DFT results

LiTaF6 (space group P42/m) | r2SCAN | elastic shear modulus: 4.2 GPa | E-modulus: 11 GPa